RPBE predicts that CoMn2O4 in #227 (remark: not the ground state) has a density of states within about 0.4 eV of the Fermi energy of 0.525 states/eV per atom, a spin polarisation near the Fermi level of -97.64 % and a largest on-site spin moment of 2.238 μ_B. DFT-LDA predicts that Mn9InGa2 in P-62m (-1% biaxial strain in the (0001) plane) has a density of states within about 0.4 eV of the Fermi energy of 1.138 states/eV per atom, a spin polarisation near the Fermi level of -10.63 % and a largest on-site spin moment of 0.692 μ_B.